Calculations on a Cl atom (bonded to 2 Zr of the surface) of reacted SiMeCl3 (split into CH3Cl2Si (on O and Zr) and Cl (on Zr)) on bare, unpassivated (-111) surface of the monoclinic polymorph of ZrO2 (coverage = 0.75/nm2) with r2SCAN on r2SCAN+rVV10 geometries (remark: other products may be lower) yield a Q_Bader of Cl (ground state) of -0.73 e, a final-state partial charge on Cl from Bader analysis, including the charge of the core hole of 0.00 e and an adsorbate's uptake of Bader electrons in response to core ionisation (overstates the charge transfer) of 0.23.